rVV10 predicts that a neutral vacant Li site in RbLiWO4 (I-4) (relative to the pure elements, supercell of 28 atoms) (remark: doubtful: it includes the strain energy of another functional's geometry) has a formation energy of 5.72 eV. DFT (PBEsol) predicts that neutral antisite Cu on the Zr sublattice in Zr2Cu2GeSiSb2 (P-4m2) (relative to the pure elements, supercell of 32 atoms) has a formation energy of 3.14 eV. SOGGA predicts that neutral antisite Au on the Sn sublattice in Au3In4Sn2 (P-3m1) (relative to the pure elements, supercell of 36 atoms) (remark: doubtful: it includes the strain energy of another functional's geometry) has a formation energy of 0.45 eV. HSE06 hybrid DFT gives a neutral Ag-on-Cu antisite (site 1 of 2) in AgCu2I4 (I-4) (35-atom cell, from the pure elements) (remark: doubtful: it includes the strain energy of another functional's geometry) a formation energy of 0.15 eV. r2SCAN meta-GGA gives neutral antisite Sn on the Ni sublattice (site 3 of 4) in La3Ni8Sn (Cm) (relative to the pure elements, supercell of 36 atoms) a formation energy of 0.29 eV. PET-MAD-S 1.6 (machine-learned potential) gives a neutral Sn-on-Ge antisite (next to 2 Si and 2 Sn) in Sn2GeSi2 (P1) (30-atom cell, from the pure elements) a formation energy of 0.11 eV. r2SCAN+SOC predicts that neutral antisite Si on the Mo sublattice (15-fold site) in Mo9NiSi6 (C2) (relative to the pure elements, supercell of 32 atoms) (remark: doubtful: it includes the strain energy of another functional's geometry) has a formation energy of 1.74 eV. BLYP gives a neutral He interstitial in NiCu3 (C2/m) (32-atom host supercell, Cu-rich regime) (remark: doubtful: it includes the strain energy of another functional's geometry) a formation energy of 4.71 eV. r2SCAN+rVV10 gives neutral antisite Ni on the Al sublattice in Ti2Ru2NiAl (P3m1) (relative to the pure elements, supercell of 36 atoms) a formation energy of 1.35 eV. HSE06 hybrid DFT gives a neutral Si-on-Ag antisite (site 4 of 4) in CaAg4Al8Si (P4mm) (28-atom cell, from the pure elements) (remark: doubtful: it includes the strain energy of another functional's geometry) a formation energy of 0.23 eV. r2SCAN+rVV10 gives a neutral Sc-on-Al antisite in Sc2InAlN4 (P4/mmm) (32-atom cell, from the pure elements) (remark: doubtful: it includes the strain energy of another functional's geometry) a formation energy of -2.29 eV. HSE06 hybrid DFT predicts that neutral antisite As on the P sublattice (site 5 of 6) in Nb4AsP3 (Cm) (relative to the pure elements, supercell of 32 atoms) (remark: doubtful: it includes the strain energy of another functional's geometry) has a formation energy of 0.60 eV. DFT-LDA predicts that a neutral vacant Ge site (site 5 of 6) in Ge2SSe (P3m1) (relative to the pure elements, supercell of 48 atoms) (remark: doubtful: it includes the strain energy of another functional's geometry) has a formation energy of 0.41 eV. HSE06 hybrid DFT predicts that a neutral vacant Co site (9-fold site) in NbCo2Te3 (P21/m) (relative to the pure elements, supercell of 24 atoms) (remark: doubtful: it includes the strain energy of another functional's geometry) has a formation energy of 0.38 eV. DFT-LDA predicts that a neutral O interstitial in KZrF5 (Immm) (relative to the pure elements, supercell of 28 atoms) (remark: doubtful: it includes the strain energy of another functional's geometry) has a formation energy of 1.79 eV. DFT-LDA predicts that a neutral vacant Te site (site 1 of 6) in Hg7SeTe6 (Cm) (relative to the pure elements, supercell of 42 atoms) (remark: doubtful: it includes the strain energy of another functional's geometry) has a formation energy of 2.04 eV. HSE06 hybrid DFT predicts that a neutral vacant Ni site (4-fold site) in Sr2RhNi3Sb4 (P-4m2) (relative to the pure elements, supercell of 30 atoms) (remark: doubtful: it includes the strain energy of another functional's geometry) has a formation energy of 0.48 eV. vdW-DF-cx predicts that a neutral H interstitial in CaY2Ag6 (P6/mmm) (relative to the pure elements, supercell of 27 atoms) (remark: doubtful: it includes the strain energy of another functional's geometry) has a formation energy of -0.27 eV. HSE06 hybrid DFT gives a neutral Se vacancy in Ga2SSe2 (I41md) (30-atom cell, from the pure elements) a formation energy of 2.26 eV. r2SCAN meta-GGA gives a neutral H interstitial in BiRu3O6 (R3) (relative to the pure elements, supercell of 30 atoms) a formation energy of 0.28 eV. MACE-MPA-0 (machine-learned potential) gives a neutral vacant Ir site in Mg3IrCu2 (P-3m1) (relative to the pure elements, supercell of 48 atoms) a formation energy of 0.82 eV. r2SCAN meta-GGA predicts that a neutral Al vacancy in TiCoNi2Al4 (P4/mmm) (32-atom cell, from the pure elements) has a formation energy of 2.21 eV. PET-OMat-S (machine-learned potential) predicts that a neutral Ga-on-Sb antisite in Ba6GaSb2 (P31m) (27-atom cell, from the pure elements) has a formation energy of 1.91 eV. r2SCAN meta-GGA predicts that a neutral F interstitial in clinopyroxene NaInGe2O6 (relative to the pure elements, supercell of 40 atoms) has a formation energy of 0.03 eV.